DFT results

| Crystal | Symmetry | Case | Functional | Remark | Surface formation energy [J m⁻²] |
|---|---|---|---|---|---|
| Sr2ZnMoO6 | I4/m | (110) surface | r2SCAN meta-GGA | - | 1.06 |
| (01-11) ordered Mg0.2Hg0.8O surface | P3m1, no. 156 | - | r²SCAN+rVV10 | perhaps lowered by a distortion | 0.77 |
| (001) Ir3Al surface | Imm2, no. 44 | - | r2SCAN meta-GGA | - | 2.17 |
| (11-1) Sc4V23PdGe24 surface | C2, no. 5 | - | r2SCAN meta-GGA | - | 1.74 |
| (10-1) Pt7Sn(SO4)8 surface | P-1, no. 2 | - | r2SCAN meta-GGA | - | 0.40 |
| (111) Heusler Fe2VAl surface | - | no spin | DFT (PBEsol) | - | 3.73 |
| (101) Cu2ZnGeTe2S2 surface | P1, no. 1 | - | r2SCAN meta-GGA | - | 0.46 |
| (102) Ti5Hg3 surface | P4/mmm, no. 123 | - | r2SCAN meta-GGA | - | 1.57 |
| (110) MnPtZn2 surface | Fm-3m, no. 225 | - | r2SCAN meta-GGA | - | 1.40 |
| (010) LTO La2NiO4 surface | - | - | r²SCAN+U | - | 1.09 |
| (11-23) KAuTe surface | P6_3/mmc, no. 194 | - | r2SCAN meta-GGA | - | 0.25 |
| Ga3SiCN3 | Pm | (013) surface | r²SCAN+rVV10 | - | 2.42 |
| (100) CdAu4Ge2S7 surface | Cc, no. 9 | - | r2SCAN meta-GGA | - | 0.19 |
| (001) beta-K2SO4-type Ba2SiO4 surface | - | - | r2SCAN meta-GGA | - | 0.65 |
| BaSr4O5 | C2/m | (101) surface | r2SCAN meta-GGA | - | 0.56 |
| Mg2HgS3 | Fdd2 | (010) surface | r2SCAN meta-GGA | - | 0.47 |